Simulation summary

Calculations on tetragonal PbRuSr₂O₆ (#87) with LDA yield a net moment of 0.22 μB per atom.
With r²SCAN, we obtain for trigonal EuGeN₂ (#156) (under uniaxial strain of +2.4% in the [11̄00] direction) a net moment of 1.67 μB per atom.